At the HSE06 level, the (F_O + Mg_In) complex in cubic In2O3 (charge +1, spin 1/2, on the In site with 6 O at a mean 2.18 Å, about C1 symmetry, nucleus: In with 6 O at 2.14 to 2.19 Å, 2.19 Å from the atom with the most spin) (remark: the isotropic part lacks core polarization) shows an A_iso(¹¹⁵In) of -126 MHz and a ¹¹⁵In dipolar hyperfine coupling T (A∥ = A_iso + 2T) of -3.25 MHz.
According to HSE06, the (Ga_Zn + V_Zn) complex in InGaZnO4 (space group P2/m) (Ga and Zn ordered in rows, charge 0, spin 1/2, about Cs symmetry, nucleus: In with 6 O at 2.14 to 2.22 Å, 3.98 Å from the atom with the most spin) (remark: this charge is never the stable one; the isotropic part lacks core polarization) has an A_iso(¹¹⁵In) of -13.6 MHz and a ¹¹⁵In dipolar hyperfine coupling T (A∥ = A_iso + 2T) of -0.24 MHz.